At the r2SCAN level, Hf grain-boundary diffusion in the (10-12)[1-210] symmetric tilt GB of HCP Ru (remark: this method missed its lab check) shows an E_seg relative to the most stable bulk Ru site (negative = bound) of -0.87 eV.